rev-vdW-DF2 run on reaction HI* → H* + I* on Al/Ni-terminated NiAl(110) precovered with 10.7 O per nm², 0.94 nm² cell (remark: this method missed its lab check on clean surfaces' barriers; the surface itself rearranges; an adsorbed state may be short-lived; the saddle is mainly another motion than the bond's breaking) finished: activation barrier relative to the adsorbed reactant = 0.20 eV
r2SCAN+rVV10//rev-vdW-DF2 run on splitting of an adsorbed CCCC molecule into 2 C2 adspecies on Rh(111) (remark: the same calculation in rev-vdW-DF2 missed its lab check; the slab's lower magnetic state isn't used) finished: activation barrier relative to the adsorbed reactant = 1.56 eV
rev-vdW-DF2 run on elementary step CH2CHC(C)O* + * → CHCHC(C)O* + H* on Mo(321) (remark: this method missed its lab check) finished: activation barrier relative to the adsorbed reactant = 0.32 eV
r2SCAN+rVV10//rev-vdW-DF2 run on AlH2Br* → AlHBr* + H* on the Al-terminated Al3Ta(110) surface (remark: the same calculation in rev-vdW-DF2 missed its lab check; the top lies below the separated reactants or products) finished: activation barrier relative to the adsorbed reactant = 0.60 eV, apparent activation energy relative to the gas-phase reactant = -1.85 eV
RPBE//rev-vdW-DF2 run on Rh(CO)2* → Rh(CO)* + CO* on Al/Rh-terminated RhAl(110) finished: activation barrier relative to the adsorbed reactant = 0.62 eV
r2SCAN+rVV10//rev-vdW-DF2 run on reaction TaH3Cp2* → TaH2Cp2* + H* on Si-terminated TaSi2(10-12) (remark: the same calculation in rev-vdW-DF2 missed its lab check; it probably has a faster way to split) finished: activation barrier relative to the adsorbed reactant = 0.24 eV, apparent activation energy relative to the gas-phase reactant = -1.30 eV
optB88-vdW//rev-vdW-DF2 run on reaction Ir(CH2CHCHCH2)(Cp)* → Ir(CH2CHCHCH2)* + (Cp)* on Ir(211) (remark: the same calculation in rev-vdW-DF2 missed its lab check; the saddle has no imaginary mode on a rigid slab; the barrier may be far too high, as the path may not begin at the reactant's lowest pose; DFT didn't follow the whole path) finished: activation barrier relative to the adsorbed reactant = 0.77 eV, apparent activation energy relative to the gas-phase reactant = -3.52 eV
optB88-vdW//rev-vdW-DF2 run on elementary step CH2C(CH2)O* + * → CH2C(CH)O* + H* on Cu(111) (remark: the same calculation in rev-vdW-DF2 missed its lab check) finished: activation barrier relative to the adsorbed reactant = 1.76 eV
r2SCAN+rVV10//rev-vdW-DF2 run on SiH3SiH2SiH2(ads) → SiH3SiH2(ads) + SiH2(ads) on IrSi(011) with Si termination, axes b < a < c (remark: the same calculation in rev-vdW-DF2 missed its lab check; an adsorbate has partly split; a lower path, on which other bonds change too, may exist) finished: activation barrier relative to the adsorbed reactant = 0.87 eV
RPBE//rev-vdW-DF2 run on cleavage of adsorbed SiCl2N(C(CH3)(NCH3))(CH3) into surface-bound N,N'-dimethylacetamidinate and SiCl2 on the nickel-terminated (100) face of delta-Ni2Si (axes chosen so that b < a < c), Me-amd: N,N'-dimethylacetamidinate finished: activation barrier relative to the adsorbed reactant = 0.48 eV
optB88-vdW//rev-vdW-DF2 run on the reaction CH2CH* → CH2* + CH* on N-terminated ε-TaN(10-11) (remark: the same calculation in rev-vdW-DF2 missed its lab check) finished: activation barrier relative to the adsorbed reactant = 1.03 eV
RPBE//rev-vdW-DF2 run on reaction Ru(tmm)(CO)3* → Ru(CH2C(CH)CH2)(CO)3* + H* on Al-terminated RuAl(100) precovered with 1.9 tmm per nm², 1.61 nm² cell, tmm: trimethylenemethane (remark: the reactant is unbound in this method, so this means little) finished: activation barrier relative to the adsorbed reactant = 1.29 eV
RPBE//rev-vdW-DF2 run on MoO(NH3)Cl3* → MoO(NH3)Cl2* + Cl* on the Mo/N-terminated β-Mo2N(001) surface finished: activation barrier relative to the adsorbed reactant = 0.56 eV
RPBE//rev-vdW-DF2 run on the reaction chain-C6* → CCCCC* + C* on Ru/Si-terminated CsCl-type RuSi(110), chain-C6: a chain of bare carbon atoms (remark: the surface itself rearranges; a much lower path may exist) finished: activation barrier relative to the adsorbed reactant = 2.06 eV
RPBE//rev-vdW-DF2 run on decomposition step of surface-bound cyclic C(CH2CH3)CH2CH2CH2CH2CH2 to cyclic C(CH2CH3)CH2CH2CH2CH2CH plus adsorbed H on Ru(0001) finished: activation barrier relative to the adsorbed reactant = 0.45 eV
optB88-vdW//rev-vdW-DF2 run on cyclo[C(CH2CH3)(SiH2)CHCHCHCH](ad) → C2H5C5H4(ad) + SiH2(ad) on NiSi2(111) (Si-terminated) (remark: the same calculation in rev-vdW-DF2 missed its lab check) finished: activation barrier relative to the adsorbed reactant = 1.05 eV
r2SCAN+rVV10//rev-vdW-DF2 run on IrH(PF3)3(ads) → Ir(PF3)3(ads) + H(ads) on IrAl(110) with mixed Al/Ir termination (remark: the same calculation in rev-vdW-DF2 missed its lab check) finished: activation barrier relative to the adsorbed reactant = 0.04 eV
optB88-vdW//rev-vdW-DF2 run on SiCH2CHCH2* → CH2CHCH2* + Si* on the Ni/Si-terminated NiSi(111) surface (remark: the same calculation in rev-vdW-DF2 missed its lab check; a pose that displaces a surface atom is lower) finished: activation barrier relative to the adsorbed reactant = 0.19 eV
RPBE//rev-vdW-DF2 run on cyclo[CH(SiCl)CHCHCHCH]* ⟶ (Cp)* + SiCl* on CoSi2(110) with mixed Co/Si termination finished: activation barrier relative to the adsorbed reactant = 0.66 eV
r2SCAN+rVV10//rev-vdW-DF2 run on elementary step CH3CHNCH3* + * → CH3CNCH3* + H* on θ-CuAl2(001) with Al termination (remark: the same calculation in rev-vdW-DF2 missed its lab check) finished: activation barrier relative to the adsorbed reactant = 1.22 eV, apparent activation energy relative to the gas-phase reactant = -1.20 eV
RPBE//rev-vdW-DF2 run on elementary step SiH2Cl* → SiH2* + Cl* on the Si-terminated (210) surface of TiSi (cell with b < c < a) finished: activation barrier relative to the adsorbed reactant = 0.07 eV
rev-vdW-DF2 run on reaction Sc(acac)2* → Sc(acac)* + acac* on Sc/Si-terminated ScSi(010) (axes c < a < b), acac: acetylacetonate (remark: this method missed its lab check; the program warned about an electronic state; only an estimate, as no saddle converged) finished: activation barrier relative to the adsorbed reactant = 2.00 eV
r2SCAN+rVV10//rev-vdW-DF2 run on CH2N(ads) → HCN(ads) + H(ads) on Al3Sc(111) with mixed Al/Sc termination (remark: the same calculation in rev-vdW-DF2 missed its lab check) finished: activation barrier relative to the adsorbed reactant = 1.00 eV
rev-vdW-DF2 run on the reaction cyclo[CCCHCHCH]* → CCHCHCHC* on Al/Co-terminated CoAl(110) (remark: this method missed its lab check) finished: activation barrier relative to the adsorbed reactant = 0.49 eV